First-principles data

When an AbC AbC-stacked parallel SnS2-on-HfS2 heterobilayer (atomic planes listed from the bottom, A/B/C for anions, layers strained to share one in-plane unit cell) is calculated with optB86b-vdW (remark: not checked against measurements; sensitive to the choice of valence shells), the interlayer separation measured between the facing planes of atoms is 2.958 Å.
When gaseous SiMe2(dmp) (name: (3-dimethylaminopropyl)dimethylsilicon) is calculated with ωB97M-V//ωB97X-D3(BJ) (remark: not checked against measurements), the adiabatic electron affinity (AEA) is 0.98 eV.
When a Ga atom (neighbours O at 1.83, 1.89 and 1.90 Å; H at 1.61 Å; nearest metal Zn at 3.01 Å; 1.61 Å from the defect) at an O vacancy holding two H (charge 0; as two H on metals; the missing O was bonded to 1 In, 1 Ga and 1 Zn; nearest metals Ga at 1.7 Å, Zn at 1.8 Å, In at 2.7 Å, Zn at 2.8 Å and In at 3.5 Å) in amorphous InGaZnO4 of low density (5.24 g/cm³) is calculated with r²SCAN (remark: such values missed their lab check; a learned potential made the glass), the ⁷¹Ga QCC (C_Q) is 15.0 MHz and the EFG asymmetry parameter η is 0.16.
We ran CCSD(T)//PBE0-D3(BJ) on the gas-phase reaction SnH3Ph → SnH2 + C6H6 (remark: not checked against measurements) and found that its one-step enthalpy of the transition state relative to the reactants at 298 K is 210.0 kJ/mol.
We ran PBE0-D3(BJ) on the gas-phase reaction SnH3(OiPr) → SnH3(OH) + propene (remark: not checked against measurements) and found that its one-step enthalpy of the transition state relative to the reactants at 298 K is 243.4 kJ/mol and its single-step entropy of activation, ΔS‡, at 298 K and 1 bar is 9 J/(mol K).
We ran transition-state theory with Eckart tunneling on ωB97M-V//ωB97X-D3(BJ) on the gas-phase protolysis NbI5 + HCl → NbClI4 + HI (remark: this method missed its lab check on rates) and found that its common logarithm of the high-pressure limiting rate coefficient in cm³ molecule⁻¹ s⁻¹ at 100 °C is -17.2, its common logarithm of the high-pressure limiting rate coefficient in cm³ molecule⁻¹ s⁻¹ at 200 °C is -16.4, its common logarithm of the high-pressure limiting rate coefficient in cm³ molecule⁻¹ s⁻¹ at 300 °C is -15.8 and its common logarithm of the high-pressure limiting rate coefficient in cm³ molecule⁻¹ s⁻¹ at 400 °C is -15.4.
We ran rev-vdW-DF2 on the reaction TiCpCl* → Ti(Cp)* + Cl* on Si-terminated TiSi(210) (axes b < c < a) and found that its r(Ti···Cl) of the scissile bond in the transition structure is 3.59 Å, its ν_imag of the transition state (magnitude, slab frozen) is 53 cm-1, its net adsorbate charge at the transition state from Bader analysis is 0.06 e and its ZPE difference between transition state and initial state is -0.03 eV.
When Zn-Nb co-doped wurtzite GaN with 25% Zn and 12.5% Nb on the cation sites (stress-free, Ga30Zn12Nb6N48 SQS supercell, one configuration) is calculated with HSE06 (remark: not checked against measurements), the ε⊥^S (static, E ⊥ c) is 11.24 and the static dielectric constant parallel to c at constant strain, ε∥^S is 13.56.
When Al at the coincidence interface of Cu(111) with β-Si3N4(0001) (most stable interstitial site, one solute atom per 0.50 nm², matched at 9:1 surface cells, rotated by 0°, Si3N4 strained by -0.3% and -0.3%) is calculated with r²SCAN (remark: not checked against measurements; an idealized interface, with no sites tried inside the Si3N4), the dopant or impurity segregation energy, bulk Cu substitutional site as zero (negative if trapped) is 0.84 eV.
We ran ωB97M-V//ωB97X-D3(BJ) on the gas-phase dissociation MoCl5(NHtBu)⁺ (rearranged) → MoCl4(NHtBu) + Cl⁺ (remark: not checked against measurements; the ion is at best metastable) and found that its E_diss at 0 K is 6.08 eV.
We ran r²SCAN+rVV10 on SiCl4 adsorbed on θ-TaN(0001), with a full layer of NH in the places of the next N (coverage 1.12 per nm², intact) (remark: an idealized termination) and found that its total Bader charge summed over the adsorbate atoms, net of nuclear charge is -0.01 e and its adsorption-induced work function change is 0.01 eV.
When a Zn atom (bonded to 4 O at 1.92 to 2.08 Å) in amorphous phase of In-Ga-Zn-O with 2:1:2 cation stoichiometry (sample 2, generated by quenching, no defect introduced) is calculated with r²SCAN with semicore states (remark: such values missed their lab check; a learned potential made the glass), the ⁶⁷Zn quadrupole coupling constant (C_Q) is -17.6 MHz.
When one CH4 molecule in Si27C18O45H54 model of organosilicate glass (SiCOH) with a methyl-to-silicon ratio of 2:3 (site of lowest insertion energy in one supercell, nearest atom of the unperturbed glass 2.85 Å from its center, tightest contact H–H 2.64 Å, thermal motion neglected) is calculated with r²SCAN+rVV10 (remark: the glass is a bond-switching model), the 7th highest harmonic frequency from the guest-only partial Hessian is 1320 cm-1, the 8th highest harmonic frequency from the guest-only partial Hessian is 1310 cm-1, the 9th highest harmonic frequency from the guest-only partial Hessian is 1310 cm-1, the 10th highest harmonic frequency from the guest-only partial Hessian is 140 cm-1 and the 11th highest harmonic frequency from the guest-only partial Hessian is 130 cm-1.
We ran rev-vdW-DF2 on the reaction AlCpI2* → AlI2* + (Cp)* on Al/Ir-terminated IrAl(110) (remark: this method missed its lab check; further bonds break past the saddle) and found that its forward activation barrier from the adsorbed reactant is 0.71 eV and its TS energy vs. gas-phase reactant is -2.94 eV.
When Ti(N(CH3)2)4 adsorbed on Si-terminated C54-TiSi2(111) precovered with 8.8 Cl per nm² (A = 1.82 nm²) is calculated with rev-vdW-DF2 (remark: the surface itself rearranges; an adsorbed state may be short-lived; only a state on top of the layer, and a chemisorbed one may have been missed; may include a further rebuilding of the surface), the q_Bader(ads) is 0.35 e, the work function change upon adsorption, ΔΦ is -0.85 eV and the top harmonic vibrational frequency of the adsorbed species is 3020 cm-1.
We ran RPBE + transition-state theory with r²SCAN vibrations on Al–vacancy pair on the Hf sublattice in Al3Hf intermetallic [I4/mmm, tetragonal] (D0_22 structure) (remark: the same calculation in r2SCAN missed its lab check on diffusion in compounds; its lowest form is 2 × Hf vacancy plus Al interstitial) and found that its log₁₀(Dd / cm² s⁻¹) of the defect itself at 300 °C, perpendicular to the c axis is -25.9.